First-principles data

1. orthorhombic (Pca2_1) Hf₀.₅Zr₀.₅O₂(001) ferroelectric capacitor with Cu(111) electrodes at zero bias, single-domain ordered-alloy film of 8 cation layers, abrupt interfaces, fcc-Cu coherently strained to the film, cubic fluorite as the polarization reference: LDA on r2SCAN+rVV10 geometries (remark: not checked against measurements) out-of-plane electric field in the film (negative if it opposes the polarization) 4.6 MV/cm
2. gaseous tert-butanethiol (tBuSH), C atom (bonded to 3 H and C; one of 3 alike), free gas-phase molecule: all-electron r2SCAN ΔSCF on r2SCAN+rVV10 geometries core-level C 1s binding-energy shift (relative to C bonded to 4 H in gaseous CH4) -0.25 eV
3. 4H-SiC (P63mc), interstitial Rh, 4H polytype, charge +2, spin 1/2, about Cs symmetry, nucleus: C with 4 Si at 1.88 to 1.99 Å and 1 Rh at 2.32 Å, 2.32 Å from the atom with the most spin: r2SCAN on HSE06 geometries (remark: in a test radical the isotropic part was over 25% off the all-electron value) isotropic ¹³C hyperfine coupling a 66.4 MHz, axial ¹³C hyperfine coupling b (A∥ = a + 2b) 11.3 MHz
4. bare AlN(101̄0) surface, reacted Cl2 (split into Cl (on Al) and Cl (on N)), surface coverage 1.08 nm⁻²: r2SCAN on r2SCAN+rVV10 geometries (remark: other products may be lower) shift of the vacuum level by the adsorbate (relative to the adsorbate-free surface) 0.59 eV
5. zinc-blende SiGe (F-43m), Tc on Si's site, an ordered alloy, charge 0, spin 1/2, about D2d symmetry, nucleus: Si with 4 Ge at 2.40 Å, 7.84 Å from the atom with the most spin, mean of 4 alike: r2SCAN on HSE06 geometries (remark: the isotropic part lacks core polarization) isotropic ²⁹Si hyperfine coupling a -1.51 MHz, axial ²⁹Si hyperfine coupling b (A∥ = a + 2b) -0.25 MHz
6. indium gallium oxide (amorphous, 3 In per 1 Ga), O atom (bonded to 3 In and 1 Ga at 1.96 to 2.28 Å), quenched structure 5, no defects: r2SCAN with semicore states (remark: such values missed their lab check; a learned potential made the glass) quadrupole coupling C_Q of ¹⁷O -2.70 MHz
7. cleavage of the Zr–O bond by aqueous HF₂⁻ in the Zr(OH)₃-OZr(OH)₃ cluster model of ZrO₂, pathway with the entering group first bound to the metal, at 1 M etchant with 2 more explicit waters: LC-ωPBE-D3(BJ)/SMD//B3LYP-D4 (remark: this method missed its lab check; the metal has fewer neighbors than in many solids, so may react far more easily than its film; the metal may hold too few waters; ωB97M-V's barriers on metals are below measured ones; forms with a further bridge, which can be much lower, were left out) Gibbs energy barrier at 25 °C (largest rise from the reactants or any minimum reached first) 60.4 kJ/mol, log10 of the Eyring rate per bond in s⁻¹ (25 °C, 1 mol/L of etchant) 2.2
8. Co (Fm3̄m, #225), [011] step on the (100) surface, vicinal model: unreconstructed (5 1̄ 1), single-height steps, terrace width = 6.1 Å: GGA-PBEsol (remark: the same calculation in r2SCAN+rVV10 missed its lab check) step formation energy per period 221 meV, step formation energy per length 90.1 meV/Å
9. Cu (Fm3̄m, #225), random substitution of copper by arsenic, concentration of 12.0 per 100 host sites: GGA-PBEsol density 9.02 g/cm³, volume change from the perfect crystal with as many sites (uncertain by 0.5 points or more) 6.1 %
10. PH₃ adsorbed on a bare NiO(100) slab, non-dissociative adsorption, θ = 0.73 nm⁻²: HSE06-D3//r2SCAN+rVV10 (remark: not checked against measurements; no Hubbard U) adsorption energy (negative if bound) -0.73 eV
11. clean bixbyite Y₂O₃(111), reaction Y* + 3 HCl(g) + 2 pyridine(g) → Y vacancy holding 3 H + YCl3(py)2(g) (py = pyridine) at a top Y atom (originally bonded to 5 O), surface area of 1.94 nm² per cell: ωB97M-V//r2SCAN+rVV10 (remark: not checked against measurements) overall reaction energy per atom removed -2.98 eV
12. adsorbate-free Si(111) (2×2) surface with adatoms and rest atoms, surface Si atom (bonded to 3 Si, and to O of the adsorbate; 1.1 Å below the adsorbate-free surface's top heavy atom) beside reacted MoO2Cl2 (split into ClMoO2 (on Si) and Cl (on Si)), surface coverage 0.65 nm⁻²: r2SCAN on r2SCAN+rVV10 geometries (remark: the real surface's full reconstruction is left out; other products may be lower; less sure, as electrons probably drifted into a level that the hole pulls down) Bader charge of Si (with the core hole, counting its charge) -0.21 e
13. Er-doped polar orthorhombic Hf₀.₅Zr₀.₅O₂ (Pca2₁) with Er on 6.25% of cation sites and charge-compensating vacancies on 1.56% of O sites, (001)-oriented film at +2% epitaxial strain, biaxial, one Hf₁₅Zr₁₅Er₂O₆₃ special quasirandom structure, uniform switching in which polar layers become spacers and vice versa: r2SCAN+rVV10 (remark: not checked against measurements) energy of the reversed state relative to the start, with the dopants left in place 8.3 meV per formula unit, spontaneous polarization (half the charge switched along c) 41.7 μC/cm²
14. β-Ga₂O₃, Ca atom occupying a Ga lattice site, charge 0, spin 1/2, on the Ga site with 6 O at a mean 2.00 Å, about C1 symmetry, nucleus: Ga with 6 O at 1.93 to 2.08 Å, 3.51 Å from the atom with the most spin: DD-PBE0 on HSE06 geometries (remark: the isotropic part lacks core polarization) isotropic ⁶⁹Ga hyperfine coupling a -6.52 MHz, axial ⁶⁹Ga hyperfine coupling b (A∥ = a + 2b) 0.42 MHz
15. ordered AlSb₀.₅As₀.₅ (P4̄m2, #115), Pb atom occupying an Al lattice site, chemically ordered alloy: r2SCAN+rVV10 with HSE06 band edges (remark: spin-orbit coupling matters here, and is left out; this method missed its lab check) transition level above valence band (+1/0) 1.01 eV, transition level below conduction band (+1/0) 0.32 eV
16. a-InGaZnO (In:Ga:Zn = 1:2:1), Ga atom (neighbours O at 1.75, 1.79 and 1.83 Å; nearest metal Zn at 2.59 Å; 2.38 Å from the defect) at an O vacancy (charge +2; the missing O was bonded to 2 In and 1 Ga; nearest metals Ga at 2.4 Å, In at 2.4 Å, In at 2.4 Å, Zn at 3.0 Å and In at 3.6 Å): r2SCAN ΔSCF (remark: not checked against measurements; a learned potential made the glass; without the cell's charged background, about 0.2 eV higher per unit of positive charge) core-level Ga 2p binding-energy shift (relative to its element's mean in the defect-free film) 1.12 eV